Calculated properties

Task: estimate the r2SCAN+U result for the C interstitial (C<sub>i</sub>) in La9 Ni5 O19 in Fmm2 (remark: with the framework broken).
Answer: binding energy (BE) of one additional C atom -0.55 eV

Q: What does r2SCAN give for the C interstitial (C<sub>i</sub>) in Hf3 N1 Zr1 in Cm?
A: The binding energy (BE) of one additional C atom is 1.68 eV, the excess volume of the cell with one added C atom over the pristine cell is 3.2 Å^3 and the change in total magnetization of the cell upon insertion of one C atom is 0.00 μB.

Q: What does r2SCAN give for interstitial C in Pd4Zn in R-3m?
A: The binding energy (BE) of one additional C atom is -0.22 eV, the excess volume of the cell with one added C atom over the pristine cell is 8.4 Å^3 and the change in total magnetization of the cell upon insertion of one C atom is 4.11 μB.

Task: estimate the r2SCAN result for the C interstitial (C<sub>i</sub>) in Ga1 Pt6 Ti1 in P4/mmm.
Answer: binding energy (BE) of one additional C atom -2.68 eV, excess volume of the cell with one added C atom over the pristine cell 8.7 Å^3 and change in total magnetization of the cell upon insertion of one C atom 0.00 μB

Task: estimate the r2SCAN result for the C interstitial (C<sub>i</sub>) in Pd6 Sb1 Sn1 in P4/mmm.
Answer: binding energy (BE) of one additional C atom -2.62 eV, excess volume of the cell with one added C atom over the pristine cell 19.6 Å^3 and change in total magnetization of the cell upon insertion of one C atom 0.00 μB

Task: estimate the r2SCAN result for interstitial C in orthorhombic BeSiN2 in Pna21 (remark: with the framework broken).
Answer: binding energy (BE) of one additional C atom -6.72 eV

Task: estimate the r2SCAN result for the C interstitial (C<sub>i</sub>) in Ge1 Hf2 N1 in P6<sub>3</sub>/mmc.
Answer: binding energy (BE) of one additional C atom -0.93 eV, excess volume of the cell with one added C atom over the pristine cell 8.1 Å^3 and change in total magnetization of the cell upon insertion of one C atom 0.00 μB

Q: What does r2SCAN give for the C interstitial (C<sub>i</sub>) in Co13 Pt3 in P-6m2?
A: The binding energy (BE) of one additional C atom is -1.13 eV, the excess volume of the cell with one added C atom over the pristine cell is 5.0 Å^3 and the change in total magnetization of the cell upon insertion of one C atom is -1.33 μB.

Task: estimate the r2SCAN result for interstitial C in D022 TiAl3 in I4/mmm.
Answer: binding energy (BE) of one additional C atom -0.45 eV, excess volume of the cell with one added C atom over the pristine cell 6.0 Å^3 and change in total magnetization of the cell upon insertion of one C atom 0.00 μB

Task: estimate the BEEF-vdW result for interstitial C in Cu3Sn in Pmmn (remark: sensitive to the k-mesh).
Answer: binding energy (BE) of one additional C atom -3.30 eV